According to GGA-PBEsol, W substituting for Ti in Hf₃TiAl₂C₂ [P3m1, no. 156] (substituted fraction x = 1/4) (remark: doubtful) has a substitution energy of 0.7 eV.
At the r²SCAN level, Ti substituting for Hf in HfMo₂ [Fd-3m, no. 227] (substituted fraction x = 1/8) (remark: doubtful: it includes the strain energy of another functional's geometry) shows a substitution energy of 0.6 eV.